PET-OMAD-S (machine-learned potential) run on monoclinic Zn3CdSSe2Te (Pm) finished: bulk modulus = 57 GPa